formula & space group & theory & near-Fermi-level density of states (DOS, window half-width ≈ 0.4 eV) [states/eV per atom] \\
\hline
SnMoS$_{4}$ & Imma & r²SCAN & 0.472 \\